Computed values

HSE06 gives GaHg2CsTe4(001) [I222] (9.4 Å film) an ionization potential (IP) of 5.8 eV.
PBEsol gives S at the I position (S_{I}) in Rb3OI [P63/mmc] (1 in 6) a M_tot per cell of 1 Bohr magnetons and a largest local magnetic moment (spin contribution) of 0.175 Bohr magnetons.